DFT results

1. reaction of [MoO2F3(OH)]²⁻ with HF in water to give [MoO2F4]²⁻ and H2O: PBE0-D3(BJ)/SMD//B3LYP-D4 with 12 explicit outer waters (remark: not checked against measurements, and ωB97M-V/SMD's mean absolute error on binding constants is 1.8 log units) decadic logarithm of K_eq at 25 °C 2.5
2. the aqueous equilibrium [TaO(OH)4(H2O)]⁻ + H3PO4 ⇌ [Ta(HPO4)(OH)4(H2O)]⁻ + H2O, ligand, in any protonation state: phosphate: r²SCAN-D4/SMD//B3LYP-D4 with 12 explicit outer waters (remark: not checked against measurements, and ωB97M-V/SMD's mean absolute error on binding constants is 1.8 log units) decadic logarithm of K_eq at 25 °C 4.7
3. aqueous ligand substitution [MoO3(OH)]⁻ + C6H6O → [MoO3(C6H5O)]⁻ + H2O, ligand, in any protonation state: phenolate: ωB97M-V/SMD//B3LYP-D4 with 12 explicit outer waters (remark: not checked against measurements, and ωB97M-V/SMD's mean absolute error on binding constants is 1.8 log units) decadic logarithm of K_eq at 25 °C -0.8, standard Gibbs free energy change for the reaction at 25 °C 4.6 kJ mol⁻¹
4. the aqueous equilibrium [MoO(OH)3(H2O)] + NH2OH ⇌ [MoO(NH2OH)(OH)3] + H2O, ligand, in any protonation state: hydroxylamine: r²SCAN-D4/SMD//B3LYP-D4 with no outer waters (remark: not checked against measurements, and ωB97M-V/SMD's mean absolute error on binding constants is 8.1 log units) decadic logarithm of K_eq at 25 °C 7.4
5. the aqueous equilibrium [WO3(OH)]⁻ + H3PO4 + H2O ⇌ [WO2(HPO4)(OH)(H2O)2]⁻, ligand, in any protonation state: phosphate: PBE0-D3(BJ)/SMD//B3LYP-D4 with no outer waters (remark: not checked against measurements, and ωB97M-V/SMD's mean absolute error on binding constants is 8.1 log units) decadic logarithm of K_eq at 25 °C 3.2
6. complexation reaction [TaF4(OH)(H2O)] + HF → [TaF5(H2O)2] in water: r²SCAN-D4/SMD//B3LYP-D4 with 12 explicit outer waters (remark: not checked against measurements, and ωB97M-V/SMD's mean absolute error on binding constants is 1.8 log units) decadic logarithm of K_eq at 25 °C -1.1
7. [MoO4]²⁻(aq) + C9H7NO(aq) ⇌ [MoO3(C9H6NO)(OH)]²⁻(aq), ligand, in any protonation state: 8-hydroxyquinolinate: PBE0-D3(BJ)/SMD//B3LYP-D4 with 12 explicit outer waters (remark: not checked against measurements, and ωB97M-V/SMD's mean absolute error on binding constants is 1.8 log units) decadic logarithm of K_eq at 25 °C -3.2
8. complexation reaction [Sb(OH)3] + NH3 → [Sb(NH3)(OH)3] in water: ωB97M-V/SMD//B3LYP-D4 with 12 explicit outer waters (remark: not checked against measurements, and ωB97M-V/SMD's mean absolute error on binding constants is 1.8 log units) decadic logarithm of K_eq at 25 °C 0.6, standard Gibbs free energy change for the reaction at 25 °C -3.5 kJ mol⁻¹
9. ligand exchange [NbO(OH)3(H2O)2] + C2H2O4 → [NbO(C2O4)(OH)(H2O)2] + 2 H2O in water, ligand, in any protonation state: oxalate: ωB97M-V/SMD//B3LYP-D4 with no outer waters (remark: not checked against measurements, and ωB97M-V/SMD's mean absolute error on binding constants is 8.1 log units) decadic logarithm of K_eq at 25 °C 8.7, standard Gibbs free energy change for the reaction at 25 °C -49.6 kJ mol⁻¹
10. aqueous complexation reaction [Ge(OH)6]²⁻ + H4SiO4 = [Ge(H2SiO4)(OH)4]²⁻ + 2 H2O, ligand, in any protonation state: silicate: LC-ωPBE-D3(BJ)/SMD//B3LYP-D4 with no outer waters (remark: not checked against measurements, and ωB97M-V/SMD's mean absolute error on binding constants is 8.1 log units) decadic logarithm of K_eq at 25 °C 7.6
11. the aqueous equilibrium [TaO(OH)3(H2O)2] + NH2OH ⇌ [Ta(NH2O)(OH)4(H2O)] + H2O, ligand, in any protonation state: hydroxylamine: r²SCAN-D4/SMD//B3LYP-D4 with 12 explicit outer waters (remark: not checked against measurements, and ωB97M-V/SMD's mean absolute error on binding constants is 1.8 log units) decadic logarithm of K_eq at 25 °C 5.4
12. [MoO4]²⁻(aq) + C6H5NO2(aq) ⇌ [MoO3(C6H4NO2)(OH)]²⁻(aq), ligand, in any protonation state: picolinate: ωB97M-V/SMD//B3LYP-D4 with 12 explicit outer waters (remark: not checked against measurements, and ωB97M-V/SMD's mean absolute error on binding constants is 1.8 log units) decadic logarithm of K_eq at 25 °C 0.2, standard Gibbs free energy change for the reaction at 25 °C -1.3 kJ mol⁻¹
13. reaction of [SiF4(OH)2]²⁻ with HF in water to give [SiF5(OH)]²⁻ and H2O: ωB97M-V/SMD//B3LYP-D4 with no outer waters (remark: not checked against measurements, and ωB97M-V/SMD's mean absolute error on binding constants is 8.1 log units) decadic logarithm of K_eq at 25 °C 11.8, standard Gibbs free energy change for the reaction at 25 °C -67.1 kJ mol⁻¹
14. aqueous ligand substitution [VO2(OH)2]⁻ + H3PO4 → [VO2(H2PO4)(OH)]⁻ + H2O, ligand, in any protonation state: phosphate: ωB97M-V/SMD//B3LYP-D4 with no outer waters (remark: not checked against measurements, and ωB97M-V/SMD's mean absolute error on binding constants is 8.1 log units) decadic logarithm of K_eq at 25 °C 4.6, standard Gibbs free energy change for the reaction at 25 °C -26.0 kJ mol⁻¹
15. reaction of [TiO(H2O)5]²⁺ with H4SiO4 in water to give [Ti(H3SiO4)(OH)(H2O)4]²⁺ and H2O, ligand, in any protonation state: silicate: ωB97M-V/C-PCM//B3LYP-D4 with no outer waters (remark: not checked against measurements, and ωB97M-V/SMD's mean absolute error on binding constants is 8.1 log units) decadic logarithm of K_eq at 25 °C 1.4
16. [MoO4]²⁻(aq) + C2H4O2(aq) ⇌ [MoO3(C2H3O2)(OH)]²⁻(aq), ligand, in any protonation state: acetate: ωB97M-V/SMD//B3LYP-D4 with 12 explicit outer waters (remark: not checked against measurements, and ωB97M-V/SMD's mean absolute error on binding constants is 1.8 log units; a species often fell apart among outer waters) decadic logarithm of K_eq at 25 °C -1.4, standard Gibbs free energy change for the reaction at 25 °C 7.9 kJ mol⁻¹